{"compound": "CuMgSr", "space_group": "C2/m, #12", "method": "DFT-r2SCAN", "Sr 4d projected DOS at the Fermi level (states/eV per Sr atom)": 0.94, "Cu 3d projected DOS at the Fermi level (states/eV per Cu atom)": 0.074}